| formula | symmetry | case | functional | result |
|---|---|---|---|---|
| Cu₃Ag₃P₂S₈ | P1 | interstitial H (Hᵢ) | HSE06 hybrid DFT | (1+/1−) thermodynamic transition level above the valence band edge 1.29 eV; (1+/1−) thermodynamic transition level below the conduction band edge 1.05 eV |
| Zn₁₂Er(110) | I4/mmm | top layer a half-occupied layer of Zn, then 2 Zn and 2 Zn and, on the other side, top layer a half-occupied layer of Zn, then ErZn₂ | r2SCAN meta-GGA | average surface energy 1.36 J m⁻²; half the trace of the mean surface stress tensor (tensile positive) 0.4 N/m |